Formula & Space group & Case & Theory & Remark & Result \\
\hline
CuAl2 & I4/mcm & Ti-Ti pair (Ti on Al's site), θ phase structure, 96-site supercell, 2.72 Å apart, on lattice sites 2.69 Å apart, sharing no host neighbours & RPBE on rescaled r2SCAN geometries & not checked against measurements; may not be converged with the k-mesh & binding energy (positive for attraction) -0.053 eV \\
amorphous SiO2 with 4.1 OH per nm² & - & reaction O-H* + Ru(EtCp)(NC4H4) → O-Ru(EtCp)* + pyrrole (Ru(EtCp)(NC4H4) = (ethylcyclopentadienyl)(pyrrolyl)ruthenium) at a full inhibitor layer of acetic acid (bound by AcOH + OH* → C2H3O2* + H2O; 3.4 per nm²), 1.45 nm² cell & r2SCAN+rVV10 & not checked against measurements; one patch of a glass that a learned potential made; the separated products may be too high; the slab has a lower form & reaction energy including product desorption, relative to the separated reactants 1.00 eV \\
non-crystalline SiCN hydrogenated to 39 at.% H (cell formula Si$_{36}$N$_{22}$C$_{28}$H$_{54}$) & - & reaction Si-C + CH3OH → Si-OCH3 + H-C of one molecule with one Si-C bond, at one 1.96 Å bond picked for a low transition state, with the attacked Si bonded to 1 N and 3 C, and the leaving C to 1 H and 3 Si at angles of 102°, 111° and 121° to the bond & r2SCAN+rVV10 & the glass is a bond-switching model & ΔZPE of the pre-reaction complex (vs. free molecule + bare glass) 0.07 eV; transition-state ΔZPE with respect to the free molecule and the bare glass 0.04 eV; ZPE correction to the reaction energy (from the gas-phase molecule and pristine glass) 0.10 eV \\
CoSi$_2$ & Fm$\bar{3}$m & isolated 3.07 nm thick (111) slab, 30 atomic layers, both faces Si-terminated and cut 0.77 Å above the next Co layer, with 8.2 O atoms/nm² adsorbed in an ordered layer on the top face & PBEsol on rescaled r2SCAN geometries & not checked against measurements & adsorption energy per O atom relative to ½ O$_2$ (negative = bound, no ZPE) -2.54 eV \\
bixbyite In$_2$O$_3$ & - & pair made of hydrogen at an interstitial site and zinc incorporated on the indium sublattice, charge +1, spin 1/2, on the In site with 6 O at a mean 2.19 Å, about C1 symmetry, nucleus: In with 6 O at 2.15 to 2.26 Å, 2.26 Å from the atom with the most spin & PBEsol on HSE06 geometries & - & ¹¹⁵In nuclear quadrupole coupling constant 157 MHz; Voronoi spin population of the atom -0.004 electrons \\
gas-phase dissociative electron attachment e⁻ + SiH2(OMe2) → SiH(OMe2)⁻ (as loosely held pieces) + H & - & - & ωB97M-V//ωB97X-D3(BJ) & not checked against measurements & thermochemical onset at 0 K 2.79 eV \\
Co & P63/mmc & free-standing 0.79 nm thick (0001) film, 4 atomic layers & RPBE on rescaled PBEsol geometries & a lower magnetic state may have been missed & N(E$_F$) 0.653 states/(eV atom) \\
gas-phase dissociative electron attachment e⁻ + C6H6 → Ph⁻ + H & - & parent molecule: benzene & B2GP-PLYP-D3(BJ)//ωB97X-D3(BJ) & not checked against measurements & thermochemical onset at 0 K 3.71 eV \\
gaseous Ir(OH)2 & - & name: dihydroxoiridium & r2SCAN-D4//ωB97X-D3(BJ) & not checked against measurements; a ground state's spin is unsure & vertical ionisation energy (VIE) 9.03 eV; adiabatic ionisation potential (AIP) 8.57 eV; vertical electron affinity 1.39 eV; electron affinity E(optimized neutral) − E(optimized anion) 1.74 eV \\
gaseous InMe(NHMe) & - & name: methyl(methylamido)indium & B2GP-PLYP-D3(BJ)//ωB97X-D3(BJ) & not checked against measurements & vertical ionisation energy (VIE) 7.22 eV; adiabatic ionisation potential (AIP) 6.11 eV; vertical electron affinity 1.05 eV; electron affinity E(optimized neutral) − E(optimized anion) 1.51 eV; vertical photodetachment energy of the anion 1.74 eV \\
gas-phase ion-pair formation e⁻ + In(NMe2) → In⁺ + NMe2⁻ + e⁻ & - & - & CCSD(T)//ωB97X-D3(BJ) & not checked against measurements & thermochemical onset at 0 K 7.77 eV \\
clean Mo(110) & - & tetrakis(dimethylamido)hafnium adsorbed on a full inhibitor layer of acetylacetone (enol) (bound by Hacac → C5H7O2* + ½ H2; 3.3 per nm²), 1.54 nm² cell & r2SCAN+rVV10 & - & smallest adsorbate–inhibitor H–H separation 2.15 Å; Δz of the precursor's Hf from the undisturbed layer's top heavy atom, positive above it 3.4 Å; net Bader charge of the adsorbed molecule 0.01 e \\